Computed values

Compound & Symmetry & Theory & CBM effective mass [m0] \\
\hline
C3Sn3Si2 & Cm, #8 & r2SCAN & 0.34 \\
TaO2I & Cmcm & HSE12s & 0.48 \\